Simulation summary

| Crystal | System | Method | Remark | Adsorption energy (negative if bound) [eV] |
|---|---|---|---|---|
| Ru(dmpd)2 adsorbed on Ru(0001) precovered with 7.5 NH per nm² | 1.59 nm² cell, dmpd: 2,4-dimethylpentadienyl | RPBE//rev-vdW-DF2 | the same calculation in rev-vdW-DF2 missed its lab check on clean surfaces | 1.38 |